crystal & space group & functional & result \\
\hline
AgBr$_{6}$KMo & C2/c, No. 15 & r2SCAN+U+rVV10 & Mo–Br nearest-neighbor distance 2.58 Å; Ag–Br nearest-neighbor distance 2.64 Å; K–Br nearest-neighbor distance 3.18 Å \\
C$_{6}$H$_{4}$ClIO & P2$_{1}$/c, No. 14 & r2SCAN+rVV10 & H–O nearest-neighbor distance 0.99 Å; C–H nearest-neighbor distance 1.08 Å; C–C nearest-neighbor distance 1.38 Å; C–O nearest-neighbor distance 1.38 Å; C–Cl nearest-neighbor distance 1.73 Å; C–I nearest-neighbor distance 2.09 Å \\
Al$_{3}$Er$_{2}$Ge$_{4}$ & Cmce, No. 64 & r2SCAN & Al–Ge nearest-neighbor distance 2.50 Å; Er–Ge nearest-neighbor distance 3.03 Å \\
O$_{6}$SbTlW & Ima2, No. 46 & r2SCAN & W–O nearest-neighbor distance 1.76 Å; Sb–O nearest-neighbor distance 1.96 Å; Tl–O nearest-neighbor distance 2.79 Å \\
Ba$_{2}$Na$_{3}$NpS$_{6}$ & C2/m, No. 12 & r2SCAN+rVV10 & Np–S nearest-neighbor distance 2.60 Å; Na–S nearest-neighbor distance 2.85 Å; Ba–S nearest-neighbor distance 3.09 Å \\
CaPt4Bi12 & Im-3 & r2SCAN+rVV10 & Pt–Bi nearest-neighbor distance 2.78 Å; Ca–Bi nearest-neighbor distance 3.68 Å \\
K3SmAc2Te6 & C2/m & r2SCAN+rVV10 & Sm–Te nearest-neighbor distance 3.17 Å; Ac–Te nearest-neighbor distance 3.30 Å; K–Te nearest-neighbor distance 3.49 Å \\
Cl$_{6}$MnRbTl$_{2}$ & P2$_{1}$/c, No. 14 & r2SCAN+U+rVV10 & Mn–Cl nearest-neighbor distance 2.33 Å; Tl–Cl nearest-neighbor distance 3.05 Å; Rb–Cl nearest-neighbor distance 3.13 Å \\
Ca2Pt3Al4Ge & P-4m2 & r2SCAN & Pt–Al nearest-neighbor distance 2.47 Å; Al–Ge nearest-neighbor distance 2.56 Å; Ca–Al nearest-neighbor distance 3.22 Å \\
BeLi$_{4}$O$_{3}$ & Cc, No. 9 & r2SCAN & Be–O nearest-neighbor distance 1.54 Å; Li–O nearest-neighbor distance 1.87 Å \\
EuGeO$_{6}$Te & P312, No. 149 & r2SCAN & Ge–O nearest-neighbor distance 1.91 Å; Te–O nearest-neighbor distance 1.95 Å; Eu–O nearest-neighbor distance 2.50 Å \\
Cs$_{2}$PdRh$_{2}$S$_{4}$ & Fmmm, No. 69 & r2SCAN+rVV10 & Rh–S nearest-neighbor distance 2.33 Å; Pd–S nearest-neighbor distance 2.35 Å; Cs–S nearest-neighbor distance 3.59 Å \\